At the r2SCAN+rVV10 level, the band of the Si-O stretch of O bonded to Hf and Si (mixed with the Hf-O stretch of O bonded to Hf and Si; one mode per cell) at the reacting site before the step O-Hf(C5H5)2Cl* + H2O → O-Hf(C5H5)2(OH)* + HCl (earlier: HfCp2Cl2 binds at O-H and loses Cl as HCl) on α-cristobalite SiO2(101) surface with 4.9 single silanol groups per nm² (cell covering 1.6 square nanometres) (remark: not checked against measurements) shows an infrared intensity (per cell, field normal to the surface) of 440 km/mol. At the DFT-HSE06 level, an As dangling bond backed by one As atom, one Ga atom and one In atom near the Al2O3 interface with the As-terminated (001) face of In0.5Ga0.5As (1.4 Å into the In0.5Ga0.5As from interface 2, the lower As-terminated (001) face of In0.5Ga0.5As against Al2O3, total charge 0, reaction: among the atoms of As• + H2S, a step that forms As-S) (remark: one path at one site in one model; not checked against measurements) shows an energy of the final state relative to the neutral dangling bond alone and H2S in the gas of -0.25 eV. According to r2SCAN+rVV10//rev-vdW-DF2, the reaction Al(CH3CH(CH2)CH3)2(acac)* → Al(CH3CH(CH2)CH3)2* + acac* on Al-terminated NiAl(100) (acac: acetylacetonate) (remark: this method puts whole depositions too far uphill) has a reaction energy (each species adsorbed separately) of 0.37 eV. At the DFT-HSE06 level, an O vacancy near the o-HfO2(100)/a-SiO2 interface (layer: amorphous SiO2, distance from interface 1: 1.9 Å, bonded atoms: 2 Si) (remark: one site in one model; a metastable level; the defect moves or rebonds away from this site; not converged with the cell's size; this method missed its lab check; includes rebonding) shows a mass-weighted displacement ΔQ between the charge states (+2/+1) of 26.3 amu^½ Å. At the DFT-r2SCAN level, an O atom (bonded to 2 In and 2 Zn; 2.77 Å from the defect) at an O vacancy (charge +2; the missing O was bonded to 2 In and 2 Zn; nearest metals Zn at 2.2 Å, In at 2.5 Å, Zn at 2.6 Å, In at 2.6 Å and Zn at 3.3 Å) in amorphous In-Zn oxide (In:Zn = 1:2) (remark: such values missed their lab check; a learned potential made the glass) shows a quadrupole coupling C_Q of ¹⁷O of -2.02 MHz and a field-gradient asymmetry η of 0.54. According to DFT-PBEsol, zinc(II) selenide [F-43m] (sheared along [1-10] on (111), cell otherwise free to relax) has a true shear stress (at 1.4% shear strain) of 0.30 GPa, a true shear stress (at 3.5% shear strain) of 0.76 GPa, a true shear stress (at 7% shear strain) of 1.50 GPa, a true shear stress (at 10.5% shear strain) of 2.18 GPa, a true shear stress (at 14% shear strain) of 2.78 GPa and a true shear stress (at 17.5% shear strain) of 3.30 GPa. According to r2SCAN+rVV10, rock-salt Zn0.67Mg0.33O with 8.33% La substitution and 4.17% compensating cation vacancies (both per cation site) (fully relaxed, single Zn26Mg16La4O48 SQS) has an effective coordination number of O of 5.1 and a mean bond length of O of 2.118 Å. According to r2SCAN+rVV10, ZnEt₂ on the pristine GaP(110) surface (non-dissociative adsorption, θ = 0.80 nm⁻²) (remark: at best metastable, as a reacted form is lower in r2SCAN+rVV10) has a deformation energy of the surface of 0.49 eV, a deformation energy of the adsorbate of 1.33 eV, an interaction energy of the deformed adsorbate and surface of -2.98 eV and a nonlocal dispersion term of the adsorption energy of -0.48 eV. At the r2SCAN molecular dynamics level, the recoil ejection of F from the surface of Si(110), with one H on each top Si atom, then modified (H replaced by F: 2.4 per nm²) (kick along the outward normal to the F atom, which has 1 F-Si bond to the surface and is outermost, 1.25 nm² cell at 0 K) (remark: this method missed its lab check on differences between elements' cohesive energies; from the kinematics of one elastic head-on hit from behind, so not a sputtering threshold) shows a minimum He ion energy to give the threshold recoil of 12.1 eV, a minimum Ne ion energy to give the threshold recoil of 6.94 eV, a minimum Ar ion energy to give the threshold recoil of 7.94 eV, a minimum Kr ion energy to give the threshold recoil of 11.5 eV, a minimum Xe ion energy to give the threshold recoil of 15.7 eV and a minimum electron energy to give the threshold recoil of 56.9 keV. At the HISS level, Cu on Cd's site in zinc-blende CdTe [F-43m] (net spin 1 μB at charge 0 and 0 μB at charge -1) (remark: such values missed their lab check) shows an effective phonon energy (charge 0, along the 0/-1 configuration coordinate) of 8 meV, a relaxation energy (charge -1, from the geometry of charge 0) of 0.14 eV, a Huang Rhys factor (charge -1, from the geometry of charge 0) of 12, an effective phonon energy (charge -1, along the 0/-1 configuration coordinate) of 10 meV and an emission width at 0 K (electron capture at charge 0) of 0.10 eV. At the RPBE//rev-vdW-DF2 level, the reaction ZrCl4* + AlCl3* → AlCl4* + ZrCl3* on Al-terminated D023-ZrAl3(110) (remark: this method puts whole depositions too far uphill) shows a reaction energy (each species adsorbed separately) of 0.93 eV. According to transition-state theory on r2SCAN+rVV10, the reaction B-O + HCl → B-Cl + H-O of one molecule with one B-O bond in BSG (Si30B8O72, B:Si = 4:15) (for one 1.37 Å B–O bond chosen for a low-energy transition state, attacked B bonded to 3 O, leaving O bonded to 1 B and 1 Si with a bond angle of 130°) (remark: not checked against measurements; the glass is a bond-switching model; may be several orders of magnitude too high; the attacked bond doesn't fully break; no tunnelling or back reaction) has a log10 of the rate constant in s⁻¹ (once the molecule is beside the bond, 25 °C) of -2.5 and a log10 of the rate per bond in s⁻¹ (in equilibrium with the gas at 1 bar, 25 °C) of -2.6. At the r2SCAN with half a core hole level, an O atom (of a hydroxyl; neighbours In at 2.10 Å (which has 6 O), In at 2.14 Å (5 O); H at 0.995 Å; 1.0 Å from the defect) at interstitial H (charge +1; as a hydroxyl; nearest metals Zn at 2.6 Å, In at 2.6 Å, Ga at 2.6 Å, In at 2.7 Å and Zn at 2.8 Å) in amorphous InGaZnO4 (1 eV broadening, energy scale calibrated to ZnO's measured peak) (remark: such values missed their lab check; a learned potential made the glass; includes a lasting rearrangement of the glass) shows an onset of the O K-edge absorption (where the cross-section reaches 0.25 Mb) of 532.67 eV, a centroid of the O K-edge absorption (over 528 to 548 eV) of 540.17 eV, a peak energy of the O K-edge absorption (1st of 2 peaks) of 534.2 eV and a peak energy of the O K-edge absorption (2nd of 2 peaks) of 540.6 eV. According to r2SCAN on r2SCAN+rVV10 geometries, reacted HF (split into F (on Al) and H2O (with OH from the slab, with no bond to the surface)) on α-Al2O3(0001) after hydroxylation, with 5.1 OH/nm² in terminal and 5.1 OH/nm² in bridging positions (at a coverage of 0.73/nm²) (remark: other products may be lower) has a shift of the vacuum level by the adsorbate (relative to the adsorbate-free surface) of -0.06 eV. At the harmonic transition-state theory on RPBE//rev-vdW-DF2 level, the loss of one H atom from adsorbed CH3CH2I to the Mo(110) surface, leaving CH3CHI* and H*, at an iodine precoverage of 5.3 atoms per nm² (1.12 nm² of surface per periodic cell) (remark: the barrier may be too high, as the path starts above the reactants' lowest state; the layer rearranges into a higher form than its reference, and a lower one may exist; the reactant is unbound in this method, so this means little) shows a log10 of the forward rate constant in s⁻¹ (200 °C) of -4.4, a log10 of the forward rate constant in s⁻¹ (300 °C) of -1.5 and a log10 of the forward rate constant in s⁻¹ (400 °C) of 0.5. According to harmonic transition-state theory on RPBE//rev-vdW-DF2, the reaction Si2Cl6* → SiCl2SiCl3* + Cl* on Si-terminated TaSi2(10-12) precovered with 2.6 N(CH3)2 per nm² (1.53 nm² cell) (remark: may be too fast, as any rise to the separated fragments isn't counted) has a log10 of the reaction probability per collision from the gas (300 °C, if the layer doesn't block it) of -18.6. According to PBE0-D3(BJ)//ωB97X-D3(BJ), the gas-phase dissociative ionization e⁻ + W(CO)5(SMe2) → W(CO)5 + Me2S⁺ + 2 e⁻ (remark: not checked against measurements) has a thermochemical threshold energy at 0 K of 10.10 eV. According to DFT-HSE06, a substitutional B impurity at the Sb site (B_Sb) in Al4AsSb3 [P-43m] (alloy with an ordered atomic arrangement) (remark: not converged with the cell's size; spin-orbit coupling matters here, and is left out) has a transition level above valence band (-1/-2) of 0.33 eV and a transition level below conduction band (-1/-2) of 1.09 eV. At the optB88-vdW//rev-vdW-DF2 level, the reaction Al(N(CH3)2)* → Al* + N(CH3)2* on Al/Rh-terminated RhAl(110) precovered with 4.0 Cl per nm² (1.01 nm² of surface per periodic cell) (remark: this method puts whole depositions too far uphill; the layer rearranges into a higher form than its reference, and a lower one may exist; an adsorbed state may be short-lived) shows a reaction energy (each species adsorbed separately) of 1.27 eV. At the HISS level, V_O near the Si2N2O/Si(001) interface (layer: amorphous Si2N2O, distance from interface 2: 1.8 Å, bonded atoms: 2 Si) (remark: one site in one model; the defect moves or rebonds away from this site; its rebonding leaves an atom further out short of a bond; the same calculation in HSE06 missed its lab check) shows an effective correlation energy U (charge +1) of 1.57 eV. According to PBEsol on HSE06 geometries, a Si dangling bond (backed by three Si, a centre of the Pb family) with N in place of the Si (charge 0; 1.2 Å into the Si0.75Ge0.25 from the interface; nearest its centre are N at 0.0 Å, Si at 1.8 Å and Si at 1.8 Å) in a stack of SiO2 on strained Si0.75Ge0.25(110) lattice-matched in plane to Si (remark: atoms' shifts narrowly missed their lab check; one small model of the interface) has an initial-state Si 2p binding-energy shift caused by the defect (mean over 2 atoms 1.8 Å from the defect's centre, the lower in value of 2 sorts there) of 0.76 eV, an initial-state Si 2p binding-energy shift caused by the defect (one atom 1.8 Å from the defect's centre, the higher in value of 2 sorts there) of 0.82 eV, an initial-state O 1s binding-energy shift caused by the defect (mean over 2 atoms 2.9 Å from the defect's centre) of 0.16 eV, an initial-state Si 2p binding-energy shift caused by the defect (one atom 3.4 Å from the defect's centre) of -0.05 eV, an initial-state Ge 2p binding-energy shift caused by the defect (mean over 2 atoms 3.4 Å from the defect's centre) of -0.08 eV and an initial-state Si 2p binding-energy shift caused by the defect (one atom 3.6 Å from the defect's centre) of 0.11 eV. According to r2SCAN+rVV10//rev-vdW-DF2, the reaction Ru(C6H6)(chd)* → Ru(C6H6)* + chd* on Ru(0001) precovered with 7.5 CO per nm² (1.59 nm² cell, chd: 1,3-cyclohexadiene) (remark: the same calculation in rev-vdW-DF2 missed its lab check on clean surfaces' barriers; the barrier may be too high, as the path starts above the reactants' lowest state; the path may rise further; only an estimate, as no saddle converged) has an activation barrier from the adsorbed reactant of 2.24 eV. According to ωB97X-D3(BJ), the gas-phase formation of SiHI2NHN(CH3)2 and H2 from SiH2I2 and (CH3)2NNH2 by protonolysis has a reaction entropy at 298 K and 1 bar of -51.7 J/(mol K) and a zero-point contribution to the reaction enthalpy of -20.8 kJ/mol. According to DFT-HSE06, Be on C's site next to Ge on C's site in C [Fd-3m] (charge -1, spin 1/2, about C3v symmetry, nucleus: C with 3 C at 1.51 to 1.53 Å and 1 Be at 1.61 Å, 2.52 Å from the atom with the most spin, mean of 3 alike) has a principal ¹³C hyperfine value (smallest in size) of 13.1 MHz, a principal ¹³C hyperfine value (middle in size) of 13.5 MHz, a principal ¹³C hyperfine value (largest in size) of 37.6 MHz and a core-polarization part of the isotropic ¹³C hyperfine coupling of -8.45 MHz.